First-principles data

| compound | space group | case | method | result | experiment |
|---|---|---|---|---|---|
| Th5Si3 | P63/mcm | - | r2SCAN | average volume per atom 27.1 A^3/atom | - |
| K4P3H7 | R3, rhombohedral | - | r2SCAN, of the electrons alone, at long wavelengths | index of refraction (n) 1.696; linear birefringence 0.075 | - |
| La3TlO | Pm-3m, cubic | - | r2SCAN+rVV10 | formation enthalpy -1.57 eV/atom | - |
| Li2MoO3 | P-1, triclinic | - | r2SCAN+U | magnetization M 0.00 μB/atom | - |
| HfTeSe | P3m1, trigonal | temperature: 300 | Boltzmann equation in PET-OMAD (on a structure that the potential relaxed and DFT didn't) | mean free path above which phonons carry half of the heat at 300 K (Boltzmann transport, machine-learned potential) 35.9 nm | - |
| ThAu2Si2 | I4/mmm, tetragonal | - | PBEsol | logarithmically averaged phonon energy ħω_log 9.6 meV; London penetration depth λL in the clean limit 56 nm; intrinsic coherence length ξ0 2350 nm; electron–phonon coupling constant times mean square phonon energy 123 meV² | - |
| Li2PdH4 | Cmce, orthorhombic | - | r2SCAN+rVV10 | magnetization M 0.00 μB/atom | - |
| CsBiO2 | C2/c, monoclinic | - | DD-r2SCANH with spin-orbit coupling | DD-r2SCANH minimum direct gap minus fundamental gap 0.00 eV | - |
| ThNF | P4/nmm, tetragonal | - | HSE06 | energy relative to the most stable decomposition products -129 meV atom⁻¹ | - |
| Ac3Pt5 | P-62m, hexagonal | - | isotropic Eliashberg theory in PBEsol | isotropic Eliashberg Tc 0.0 K | - |
| RhTeCl | C2/m | - | derived from perturbation theory for the dielectric response (r2SCAN) | nγ − nβ 0.178 | - |
| TlCl | Cmcm, orthorhombic | - | HSE06 | computed lowest direct bandgap 3.06 eV | TlCl (Pm-3m): smallest direct gap = 3.42 eV |
| Bi(C2O4)F | C2/m | - | r2SCAN | crystallographic density Dx 4.79 g/cm³; energy relative to the most stable decomposition products 90 meV atom⁻¹; E_coh per atom 5.15 eV/atom | - |
| YAlSiS | P3m1 | - | G₀W₀@r2SCAN | minimum direct G0W0 band gap (r2SCAN starting point) 1.72 eV; offset of the smallest direct gap above the band gap in G0W0 starting from r2SCAN 0.78 eV | - |
| SrCu2As2 | I4/mmm | - | r2SCAN, for the best-conducting or the mean polarisation | lowest plasmon resonance energy (max-conductivity or avg. polarization) 14.64 eV | - |
| Sr2Pd2GeP | P-6m2, hexagonal | compare: mixture | PBE | volume per atom (PBE) 23.73 A^3/atom; formation energy (DFT-PBE) -0.845 eV/atom | - |
| Sc3Ru3BAs2 | P-62m, hexagonal | - | r2SCAN | average volume per atom 14.9 A^3/atom | - |
| LiAlC | F-43m, cubic | - | G0W0 with the Wannier-Mott model (from r2SCAN) | lowest direct exciton energy (G0W0+BSE) 4.52 eV | - |
| Na3TaO4 | C2/c, monoclinic | - | HSE06 | computed lowest direct bandgap 6.43 eV | - |
| Ti3IrC2 | P63/mmc, hexagonal | - | r2SCAN | computed band gap 0.00 eV | - |
| SrSnO3 | Imma | - | a calculation of effective masses (r2SCAN on HSE06's structure, without spin-orbit coupling) | smallest principal effective mass of holes 1.39 m_e; hole effective mass in the heaviest direction 2.90 m_e; splitting between the top two valence bands at the VBM 0.54 eV; r2SCAN minimum direct CB1–CB2 splitting near the CBM 3.74 eV; closest approach in energy of the top valence band to the next lower band around the VBM 0.15 eV | - |
| BaN2 | I4/mmm, tetragonal | - | r2SCAN+rVV10 | magnetization M 0.00 μB/atom | - |
| NaPt | P-6m2, hexagonal | - | r2SCAN | crystallographic density Dx 10.97 g/cm³; energy relative to the most stable decomposition products 99 meV atom⁻¹; E_coh per atom 3.61 eV/atom; D(EF) 0.33 per eV per atom | - |
| PtAu | R-3m, rhombohedral | - | PET-MAD, in a cluster expansion on structures that the potential relaxed and DFT didn't | proportion of antisites at 1000 K predicted by a cluster expansion of machine learning interatomic potential energies 50 %; E_ord (MLIP-CE) 17 meV atom⁻¹ | - |
| NaCdSb3O6 | P3, trigonal | - | GW (G₀W₀@r2SCAN) | computed band gap 3.19 eV | - |
| TlAsTe2 | R-3m | - | r2SCAN, of the electrons alone, at long wavelengths | index of refraction (n) 5.570; linear birefringence 0.155 | - |
| 2H-WS2 | P63/mmc, hexagonal | carriers: holes | a calculation of masses (PBEsol's bands fitted to HSE06's, with spin-orbit coupling) | assured valence-band Fermi surface complexity factor Nv*K* from HSE06 1; minimum vertical separation between the two highest valence bands near the VBM (HSE06) 0.69 eV | - |
| AcPdSn | Imm2, orthorhombic | - | PBEsol, quasi-harmonic to first order | orientationally averaged linear TEC α at T = 300 K (GGA-PBEsol) 14.8 ×10⁻⁶ K⁻¹; average αL (PBEsol, 300–1000 K) 15.2 ×10⁻⁶ K⁻¹; thermodynamic Gruneisen parameter γth from PBEsol at T = 300 K 1.93; thermal pressure coefficient αK_T at 300 K (PBEsol) 3.09 MPa/K | - |
| ZrSn2O6 | Pnnm | - | r2SCAN, of the electrons alone, at long wavelengths | index of refraction (n) 2.061; linear birefringence 0.117 | - |
| BaO | R3m, rhombohedral | - | r2SCAN | magnetization M 0.00 μB/atom | - |
| ScP3O8F2 | P1, triclinic | - | r2SCAN | crystallographic density Dx 2.14 g/cm³; E_coh per atom 5.53 eV/atom | - |
| orthorhombic LaScO3 | Pnma, orthorhombic | - | r2SCAN | crystallographic density Dx 5.78 g/cm³; energy relative to the most stable decomposition products -63 meV atom⁻¹; E_coh per atom 7.13 eV/atom | density = 5.786 g/cm³ (perovskite, from unit-cell volume) |